LaC2 (lanthanum dicarbide) (Fmmm, orthorhombic) was studied in PBEsol, where its computed Eg equals 0.00 eV. Experiment gives LaC2 (phase not stated) a band gap of 0 eV (a metal, no gap).

Within LDA, Be6TeSe5 (Cm, monoclinic) is found to have a computed Eg of 2.12 eV.

ordered Cd0.5Zn0.5Te(110) (I-42d, tetragonal) (4.5 Å thick film) was studied in HSE06@PBE, where its computed Eg equals 2.91 eV.

Within PBEsol, ordered Mg0.5Zn0.5Se(11-20) (P3m1, trigonal) (4.1 Å thick film) is found to have a computed Eg of 2.91 eV.